Calculated properties

BaPr2Cu2 (Cmmm) by r²SCAN+rVV10 -> highest zone-centre vibrational wavenumber excluding the longitudinal-optical (LO) shift 157 cm⁻¹, lowest optical phonon frequency 26 cm⁻¹, vibrational frequency of barium moving in phase with its own copies 45 cm⁻¹
CuAs2Te2 (R-3m) by rev-vdW-DF2 -> mean atomic volume 22.5 Å³/atom